First-principles data

SnPtS$_2$Te$_2$ [Pm, no. 6] by r²SCAN+D3(BJ) => lattice constant a 5.809 Å, lattice constant b 3.848 Å, lattice constant c 6.584 Å
Lu$_2$C$_3$N$_6$ [R$\bar{3}$c, no. 167], Sc replacing Lu, 1 in 8 by r²SCAN => lattice constant a 6.229 Å, lattice constant c 29.40 Å, mean distance from the doped site to its 6 nearest neighbours 2.224 Å, change in volume per atom -1.450 %
calcium orthovanadate (Ca$_3$V$_2$O$_8$) [C2/m, no. 12], Sn replacing vanadium, 1 in 8 by HSE06 => lattice constant a 10.18 Å, lattice constant b 5.595 Å, lattice constant c 6.713 Å, mean distance from the doped site to its 4 nearest neighbours 1.942 Å, change in volume per atom 3.053 %
ordered Mg$_{0.2}$Hg$_{0.8}$Se [F222, no. 22], S replacing Se (site 1 of 3), 1 in 15 by r²SCAN => lattice constant a 6.137 Å, lattice constant b 6.142 Å, lattice constant c 30.46 Å, mean distance from the doped site to its 4 nearest neighbours 2.583 Å, change in volume per atom -0.838 %